Q: What does DFT (r2SCAN) give for I trapped at a vacancy in W (Pm-3n) (the lowest of the inequivalent W sites, I next to 14 W) (remark: not checked against measurements; the small cell strains the interstitial, raising its energy)?
A: The Eb of interstitial I to the vacancy (no ZPE, Eb > 0 for attraction) is 10.70 eV and the Eb of interstitial I to the vacancy (with ZPE, Eb > 0 for attraction) is 10.72 eV.

Q: What does DFT (r2SCAN) give for the bound I–vacancy pair, with the vacancy on the Ir site, in IrO2 (P4_2/mnm) (I next to 6 O) (remark: not checked against measurements; the small cell strains the interstitial, raising its energy)?
A: The Eb of interstitial I to the vacancy (no ZPE, Eb > 0 for attraction) is 8.53 eV and the Eb of interstitial I to the vacancy (with ZPE, Eb > 0 for attraction) is 8.53 eV.